Calculated properties

Task: estimate the rSCAN result for trigonal Sr3TiAl2O9 [P-3m1] (remark: doubtful: it includes the strain energy of another functional's geometry).
Answer: enthalpy of formation -3.1 eV per atom

Q: What does DFT-PBEsol give for AlBN2 [P-4m2]?
A: The enthalpy of formation is -1.1 eV per atom.

Task: estimate the r²SCAN+rVV10 result for orthorhombic Hg6SeTe5 [Pmm2].
Answer: enthalpy of formation -0.2 eV per atom

Q: What does optB88-vdW give for tetragonal Ba2Sr3LaCa6 [I4mm]?
A: The enthalpy of formation is 0.0 eV per atom.

Task: estimate the RPA@PBEsol result for rhombohedral NbZrCN [R3m] (remark: doubtful: it includes the strain energy of another functional's geometry).
Answer: enthalpy of formation -1.2 eV per atom

Q: What does DFT-HSE06 give for tetragonal BaCdPt2Al [I-4m2]?
A: The enthalpy of formation is -0.7 eV per atom.

Q: What does mBEEF give for hexagonal Ir2Si [P-62m] (remark: doubtful: it includes the strain energy of another functional's geometry)?
A: The enthalpy of formation is -0.3 eV per atom.

Q: What does rev-vdW-DF2 give for Ni5Sn [Cmmm] (remark: doubtful: it includes the strain energy of another functional's geometry)?
A: The enthalpy of formation is -0.1 eV per atom.

Task: estimate the DFT-r2SCAN result for orthorhombic Pt5Ag3 [Cmmm].
Answer: enthalpy of formation 0.0 eV per atom

Q: What does DFT-HSE06 give for Y4Zr2CN5 [C2/m]?
A: The enthalpy of formation is -1.6 eV per atom.

Q: What does DFT-HSE06 give for orthorhombic TaMo2 [Cmme] (remark: doubtful: it includes the strain energy of another functional's geometry)?
A: The enthalpy of formation is 0.0 eV per atom.

Q: What does PBEsol+SOC give for rhombohedral K3Ag3P2 [R-3m] (remark: doubtful: it includes the strain energy of another functional's geometry)?
A: The enthalpy of formation is -0.3 eV per atom.

Q: What does optB88-vdW give for tetragonal Ba2HFBr2 [P-4m2]?
A: The enthalpy of formation is -2.8 eV per atom.

Q: What does SevenNet-l3i5 (machine-learned potential) give for TiPd3Au2 [Cmmm]?
A: The enthalpy of formation is -0.4 eV per atom.

Q: What does DFT-r2SCAN give for half-Heusler ScPdSb?
A: The enthalpy of formation is -1.2 eV per atom.

Q: What does optB88-vdW give for tetragonal Ti2NbSb [P4/mmm]?
A: The enthalpy of formation is -0.3 eV per atom.

Q: What does MS2 give for LiAgIn2Te4 [I-4] (remark: doubtful: it includes the strain energy of another functional's geometry)?
A: The enthalpy of formation is -0.4 eV per atom.

Task: estimate the DFT-HSE06 result for rhombohedral LaNaS2 [R3m].
Answer: enthalpy of formation -2.0 eV per atom

Q: What does mBEEF give for monoclinic Ba2HgSOBr2 [Cm]?
A: The enthalpy of formation is -2.0 eV per atom.

Q: What does DFT-PBEsol give for triclinic Pd8Au2AlIn [P-1]?
A: The enthalpy of formation is -0.4 eV per atom.

Task: estimate the DFT-PBEsol result for cubic Au7Sn [Fm-3m].
Answer: enthalpy of formation 0.0 eV per atom

Task: estimate the DFT-HSE06 result for trigonal BaAl2H2 [P-3m1].
Answer: enthalpy of formation -0.4 eV per atom

Task: estimate the rVV10 result for hexagonal HfMo2Se2Te4 [P-6m2].
Answer: enthalpy of formation -0.5 eV per atom

Q: What does vdW-DF give for rhombohedral Cd4ZnSe2Te3 [R3m]?
A: The enthalpy of formation is -0.5 eV per atom.

Task: estimate the r²SCAN+D3(BJ) result for rhombohedral TiMoS4 [R3m].
Answer: enthalpy of formation -1.2 eV per atom

Q: What does OFR2 give for orthorhombic Ca2RhSi [Amm2]?
A: The enthalpy of formation is -0.6 eV per atom.

Q: What does SOGGA give for HfZr3 [Pmm2]?
A: The enthalpy of formation is 0.0 eV per atom.

Q: What does DFT (LDA) give for half-Heusler ZrCoAs?
A: The enthalpy of formation is -1.0 eV per atom.

Task: estimate the PET-OMat-S (machine-learned potential) result for orthorhombic W2SiGe [Cmmm].
Answer: enthalpy of formation 0.3 eV per atom

Q: What does r²SCAN+rVV10 give for Ti2Rh2Co3Ni [Fmmm]?
A: The enthalpy of formation is -0.3 eV per atom.

Task: estimate the r²SCAN+rVV10 result for monoclinic Hf2SnSSe5 [Cm] (remark: doubtful: it includes the strain energy of another functional's geometry).
Answer: enthalpy of formation -1.2 eV per atom

Q: What does DFT-HSE06 give for Ti2As3S [P4mm] (remark: doubtful: it includes the strain energy of another functional's geometry)?
A: The enthalpy of formation is -0.8 eV per atom.